Calculated properties

We ran r2SCAN on CaLa₆Zn₅ (Cmmm, orthorhombic) and found that its lightness (L*) is 83, its CIELAB a* (+ red, − green) is 1, its b* (CIELAB color) is 0.00 and its chroma (C*_ab) is 1.